CsKH2I4 (I422), at 1.5 gigapascals by r2SCAN => mean atomic volume 35 Å³ per atom
Sn2S3Se (C2/m) by HSE06+D3(BJ) => mean atomic volume 23 Å³ per atom